GW (G₀W₀@PBE) run on InSbSe2Te (space group R3m), (0001) biaxial strain, ε = -1% (remark: doubtful: the step to a band edge, which was taken from another method's bands, may not hold here) finished: calculated minimum vertical band gap = 0.473 eV
PBE+U run on CsLi3S2 (space group P-3m1) finished: electron band mass = 0.44 m_0
SevenNet-l3i5 (machine-learned potential) run on CsSrFe4As4 (space group C2/m) (remark: without LO-TO splitting) finished: ω_max(Γ) = 280 cm^-1
PET-OMat-S (machine-learned potential) run on Ga4AlP2Sb3 (space group R3m) (remark: without LO-TO splitting) finished: ω_max(Γ) = 411 cm^-1
Stillinger-Weber (force field) run on Zn5STe4 (space group R3m), (0001) biaxial strain, ε = +1.2% finished: E(ε) − E(0) = 2.891 meV per atom, ⟨σ_∥⟩ (tension positive) = 1.403 GPa
AM05 run on ScGaAl2N4 (space group Cm) finished: direction-averaged hole mass m_h (harmonic mean) = 2.124 m_0
PET-MAD-S 1.6+D3(BJ) (machine-learned potential) run on In2PAs (space group P-4m2), (001) biaxial strain, ε = +1.2% (remark: without LO-TO splitting) finished: ω_max(Γ) = 296 cm^-1
r2SCAN+D3(BJ) run on Ti2ZrS6 (space group P-3m1) finished: volume = 20.3 A^3/atom